brownmillerite Sr₂ScGaO₅ by r²SCAN -> volume 14.2 Å³/atom
Al₉Sb₇Te₃ (Cm), spin-paired calculation by r2SCAN+rVV10 -> volume 31.3 Å³/atom
Cd₃SiP₂S₂ (P4̄m2) by r²SCAN -> volume 23.2 Å³/atom
Mg4Cu20CdZn15 (R-3m) by r²SCAN -> volume 13.0 Å³/atom